Simulation summary

second intermediate in the aqueous cleavage of the Si-Si bond of SiH2(OH)-SiH3 (a cluster model of silicon) by HF2⁻, 3 further explicit waters, etchant at 1 mol/L, associative path; at this point: with the bond broken and a new group on the center
functional: ωB97M-V/SMD//B3LYP-D4
IAO net charge q(Si) of the central atom: 1.45 e
IAO atomic charge on the departing Si atom: -0.27 e
Wiberg bond index (WBI) for the new Si-F bond: 0.60

second transition state in the aqueous cleavage of the Si-Si bond of Si(SiH3)(OH)2-SiH3 (a cluster model of silicon) by water (helped by H3PO4), 3 further explicit waters, etchant at 1 mol/L, direct path with no adduct; at this point: 3 H transfers
functional: ωB97M-V/SMD//B3LYP-D4
IAO net charge q(Si) of the central atom: 1.52 e
IAO atomic charge on the departing Si atom: -0.06 e

second intermediate in the aqueous cleavage of the Si-Si bond of Si(OH)-Si across the dimer of a nine-atom cage cut from Si(100) and capped with H (a cluster model of silicon) by F⁻, 3 further explicit waters, etchant at 1 mol/L, associative path; at this point: with the bond broken and a new group on the center
functional: ωB97M-V/SMD//B3LYP-D4
IAO net charge q(Si) of the central atom: 1.12 e
IAO atomic charge on the departing Si atom: -0.42 e
Wiberg bond index (WBI) for the new Si-F bond: 0.59

third transition state in the aqueous cleavage of the Si-H bond of Si(SiH3)(PH2)(OH)-H (a cluster model of silicon with phosphorus) by F⁻, 3 further explicit waters, etchant at 1 mol/L, associative path; at this point: 2 H transfers
functional: ωB97M-V/SMD//B3LYP-D4
IAO net charge q(Si) of the central atom: 1.23 e
IAO atomic charge on the departing H atom: -0.49 e

the third transition state in the aqueous cleavage of the Si-Si bond of SiH(NH2)2-SiH3 (a cluster model of silicon-rich nitride) by OH⁻, 3 further explicit waters, etchant at 1 mol/L, associative path; at this point: H transfer
functional: ωB97M-V/SMD//B3LYP-D4
IAO net charge q(Si) of the central atom: 1.56 e
IAO atomic charge on the departing Si atom: -0.01 e

second intermediate in the aqueous cleavage of the Si-As bond of Si(OH)3-AsH2 (a cluster model of arsenic-doped silicon) by water, 3 further explicit waters, in pure water, associative path; at this point: with the bond broken and a new group on the center
functional: ωB97M-V/SMD//B3LYP-D4
IAO net charge q(Si) of the central atom: 1.96 e
IAO atomic charge on the departing As atom: -0.64 e

second intermediate in the aqueous cleavage of the Si-Ge bond of Si(OH)3-GeH3 (a cluster model of SiGe) by F⁻, 3 further explicit waters, etchant at 1 mol/L, associative path; at this point: with the bond broken and a new group on the center
functional: ωB97M-V/SMD//B3LYP-D4
IAO net charge q(Si) of the central atom: 1.99 e
IAO atomic charge on the departing Ge atom: -0.38 e
Wiberg bond index (WBI) for the new Si-F bond: 0.62

the second intermediate in the aqueous cleavage of the Si-Si bond of SiH2F-SiH3 (a cluster model of silicon) by water, 3 further explicit waters, in pure water, associative path; at this point: with the bond broken and a new group on the center
functional: ωB97M-V/SMD//B3LYP-D4
IAO net charge q(Si) of the central atom: 1.42 e
IAO atomic charge on the departing Si atom: -0.18 e
Wiberg bond index (WBI) for the new Si-O bond: 0.83